Simulation summary

When Al at the fcc Cu Σ5 (310)[001] symmetric tilt GB (Γ = 1/0.81 atoms/nm²) is calculated with RPBE (remark: the same calculation in r2SCAN missed its lab check), the segregation energy at the most stable site, relative to a substitutional site in bulk Cu (negative = favorable segregation) is -0.10 eV.